{"formula": "NbWV2O8", "sg": "Cmm2", "xc": "DFT (PBEsol)", "atomic volume [Å3/atom]": 10.6}
{"formula": "NbSnSi4Ge6", "sg": "C222", "xc": "r2SCAN meta-GGA", "remark": "doubtful", "density of states within about 0.4 eV of the Fermi energy [states/eV per atom]": 0.280}
{"formula": "Al4As3Sb", "sg": "Pmm2", "case": "-2.4% (100) biaxial strain, out-of-plane dimension fixed", "xc": "PBEsol0", "theoretical electronic band gap [eV]": 2.23}
{"formula": "NaGaSeTe", "sg": "P4/mmm", "xc": "DFT (PBE)", "density ρ [g/cc]": 5.006, "average distance from each atom to its closest neighbor [Å]": 2.866, "unit-cell edge length a [Å]": 4.162, "length of lattice vector c [Å]": 5.731, "mean distance between the sodium site and the 6 closest atoms [Å]": 2.917}